Computed values

With r2SCAN+SOC, we obtain for holes in marcasite-type RuP₂ (space group Pnnm) (remark: The undoped crystal's own electrons and holes change the coefficient by 10 μV/K or more up to 10¹⁸ per cm³ at 600 K and up to 10¹⁹ at 900 K, and the second set's often at heavier doping and lower temperature too. Those values hang on the gap, and on giving electrons and holes the same relaxation time. r2SCAN usually makes a gap too narrow. HSE06 gives these bands a gap of 1.05 eV) a Seebeck coefficient at 300 K (doping 1e+18 per cm³) of 513 μV/K, a Seebeck coefficient at 300 K (doping 1e+19 per cm³) of 318 μV/K, a Seebeck coefficient at 300 K (doping 1e+20 per cm³) of 146 μV/K and a Seebeck coefficient at 300 K (doping 1e+21 per cm³) of 66 μV/K.
Calculations on holes in Mg₂CoH₅ (space group P4/nmm) with r2SCAN+SOC (remark: The undoped crystal's own electrons and holes change the coefficient by 10 μV/K or more up to 10¹⁹ per cm³ at 600 K and up to 10²⁰ at 900 K, and the second set's often at heavier doping and lower temperature too. Those values, of which some even have their sign reversed, hang on the gap, and on giving electrons and holes the same relaxation time. r2SCAN usually makes a gap too narrow. HSE06 gives these bands a gap of 1.32 eV) yield a Seebeck coefficient at 300 K (doping 1e+18 per cm³) of 607 μV/K, a Seebeck coefficient at 300 K (doping 1e+19 per cm³) of 414 μV/K, a Seebeck coefficient at 300 K (doping 1e+20 per cm³) of 220 μV/K and a Seebeck coefficient at 300 K (doping 1e+21 per cm³) of 64 μV/K.
Calculations on holes in RbAu₃Se₂ (space group P3̄m1) with r2SCAN+SOC yield a Seebeck coefficient at 300 K (doping 1e+18 per cm³) of 426 μV/K, a Seebeck coefficient at 300 K (doping 1e+19 per cm³) of 240 μV/K, a Seebeck coefficient at 300 K (doping 1e+20 per cm³) of 110 μV/K and a Seebeck coefficient at 300 K (doping 1e+21 per cm³) of 33 μV/K.
With r2SCAN+SOC, we obtain for holes in Sr₃In(BO₃)₃ (space group R3̄) (remark: The holes are so heavy that they may hop rather than move in bands, which the calculation assumes) a Seebeck coefficient at 300 K (doping 1e+18 per cm³) of 817 μV/K, a Seebeck coefficient at 300 K (doping 1e+19 per cm³) of 619 μV/K, a Seebeck coefficient at 300 K (doping 1e+20 per cm³) of 420 μV/K and a Seebeck coefficient at 300 K (doping 1e+21 per cm³) of 218 μV/K.
Calculations on holes in HfTiS₄ (space group C2/m) with r2SCAN+SOC (remark: The undoped crystal's own electrons and holes change the coefficient by 10 μV/K or more up to 10¹⁸ per cm³ at 600 K and up to 10¹⁹ at 900 K, and the second set's often at heavier doping and lower temperature too. Those values hang on the gap, and on giving electrons and holes the same relaxation time. r2SCAN usually makes a gap too narrow. HSE06 gives these bands a gap of 1.09 eV) yield a Seebeck coefficient at 300 K (doping 1e+18 per cm³) of 584 μV/K, a Seebeck coefficient at 300 K (doping 1e+19 per cm³) of 386 μV/K, a Seebeck coefficient at 300 K (doping 1e+20 per cm³) of 190 μV/K and a Seebeck coefficient at 300 K (doping 1e+21 per cm³) of 53 μV/K.
With HSE06+SOC, we obtain for electrons in W2Se3S (space group P-6m2) a Seebeck coefficient at 300 K (doping 1e+18 per cm³) of -420 μV/K, a Seebeck coefficient at 300 K (doping 1e+19 per cm³) of -226 μV/K and a Seebeck coefficient at 300 K (doping 1e+20 per cm³) of -58 μV/K.
Calculations on electrons in K3BAs2 (space group C2/c) with r2SCAN+SOC yield a Seebeck coefficient at 300 K (doping 1e+18 per cm³) of -551 μV/K, a Seebeck coefficient at 300 K (doping 1e+19 per cm³) of -355 μV/K, a Seebeck coefficient at 300 K (doping 1e+20 per cm³) of -175 μV/K and a Seebeck coefficient at 300 K (doping 1e+21 per cm³) of -55 μV/K.
Calculations on holes in Ca₆Se₅S (space group C2/m) with r2SCAN+SOC yield a Seebeck coefficient at 300 K (doping 1e+18 per cm³) of 490 μV/K, a Seebeck coefficient at 300 K (doping 1e+19 per cm³) of 295 μV/K, a Seebeck coefficient at 300 K (doping 1e+20 per cm³) of 122 μV/K and a Seebeck coefficient at 300 K (doping 1e+21 per cm³) of 36 μV/K.